Calculated properties

crystal, symmetry, system, method, calculated band gap [eV], experiment
GeSi7, P-43m, uniaxial strain ε = +2.4% along [111], mTASK, 1.0, -
YZrIr2Al, I-4m2, uniaxial strain ε = +1.2% along [001], DFT-HSE06, 0.0, -
KNaBa2Br6, R3, "(0001) biaxial strain, ε = -0.75%", GW (G0W0 from r²SCAN), 7.2, -
ZrSnO4, I-4m2, -, DFT-HSE06, 4.9, -
Hg4SSe3, P3m1, -, MS-PBEl, 0.0, -
Pb4S3Se, Pmmn, -, DFT-HSE06, 1.7, -
orthorhombic LaGaO3, Pnma, -0.75% biaxial strain in the (001) plane, DFT-HSE06, 5.5, "unstrained LaGaO3 (orthorhombic perovskite, Pnma): band gap = 4.4 eV"
GeSiO4, Cmmm, -, DFT-HSE06, 5.3, -